Computed values

[r2SCAN] Sr2GaSbS5 in Cmc21: shortest Ga–S distance = 2.24 Å, shortest Sb–S distance = 2.46 Å, shortest Sr–S distance = 3.01 Å
[r2SCAN] NdTbO2(CN2) in P3m1: shortest C–N distance = 1.23 Å, shortest Tb–O distance = 2.27 Å, shortest Nd–O distance = 2.31 Å